DFT results

Q: What does r2SCAN+SOC give for the neutral Mg_Pt defect in SrMg2PtIn (I4mm) (25-atom cell)?
A: The density of electronic states g(E) within roughly 0.4 eV on either side of the Fermi level is 0.519 states/eV per atom.

Q: What does r2SCAN+SOC give for the (001) surface of TiSnS4 (P21/c) (9.1 Å film)?
A: The electron affinity (EA) is 5.12 eV.

Task: estimate the HSE06 result for BaPbCu4O4 (I-4m2) (remark: doubtful: the cell and its end members may not have kept one structure).
Answer: alloy formation enthalpy from the I41/amd parent compounds BaCu2O2 and PbCu2O2 -4.912 meV atom⁻¹

Q: What does HSE06 give for a (100) slab of FeRhCo2 (I-4m2) (5.4 Å film) (remark: doubtful: the cells may be in different spin or electronic states, so their differences needn't come from the stated change)?
A: The vacuum work function is 4.20 eV.

Task: estimate the HSE06 result for the Pb_Ge defect in TiRh4Zn2Ge (P4/mmm) (1 in 4).
Answer: density of electronic states g(E) within roughly 0.4 eV on either side of the Fermi level 0.245 states/eV per atom

Task: estimate the r2SCAN+rVV10 result for the Sn_Mn defect in MnPS3 (C2/m) (1 in 6).
Answer: substitution energy E_sub 2.08 eV

Task: estimate the r2SCAN+D3(BJ) result for a free-standing 2D crystal of HgSe (Pnma) (1 layer) (remark: doubtful: it relaxed to a cell whose proportions differ from the given one's by over 8%).
Answer: electron affinity (EA) 4.02 eV

Task: estimate the optB88-vdW result for the (010) surface of Ba4Ag2N (P21/m) (7.7 Å film) (remark: doubtful: the cells may differ in a second way, such as a distortion that only some of them made, so their differences needn't come from the stated change).
Answer: density of electronic states g(E) within roughly 0.2 eV on either side of the Fermi level 0.680 states/eV per atom

Task: estimate the LDA result for the neutral N_i defect in IrRh2CoO8 (Cmmm) (24-atom cell, from the pure elements) (remark: doubtful: it includes the strain energy of another functional's geometry).
Answer: energy of formation 2.83 eV

Q: What does PBEsol give for the neutral V_C defect (site 3 of 7) in Hf3Nb3TiC7 (Cm) (42-atom cell)?
A: The density of electronic states g(E) within roughly 0.4 eV on either side of the Fermi level is 0.218 states/eV per atom.

Q: What does r2SCAN give for the Mn_Hf defect in HfTi3C2 (P-3m1) (16.7% Mn)?
A: The density of electronic states g(E) within roughly 0.4 eV on either side of the Fermi level is 0.716 states/eV per atom, the near-EF spin polarization is -0.34 %, the M_tot per cell is 3.455 μ_B and the maximum atom-resolved spin moment is 2.791 μ_B.

Task: estimate the HSE06 result for the (100) surface of Hg3STe2 (Imm2) (8.9 Å film).
Answer: calculated Eg 1.43 eV

Task: estimate the HSE06 result for the neutral Ba_i defect in BaLaTe2 (R3m) (28-atom cell).
Answer: density of electronic states g(E) within roughly 0.4 eV on either side of the Fermi level 0.469 states/eV per atom

Task: estimate the r2SCAN result for the neutral Sn_i defect in Ti6GaSn2 (P31m) (27-atom cell, from the pure elements).
Answer: energy of formation 3.78 eV

Task: estimate the rev-vdW-DF2 result for HfZr2STe5 (Cm).
Answer: density of electronic states g(E) within roughly 0.2 eV on either side of the Fermi level 0.266 states/eV per atom

Q: What does PBEsol give for YTiCu5Pd (Pmm2)?
A: The E_f is -0.23 eV/atom.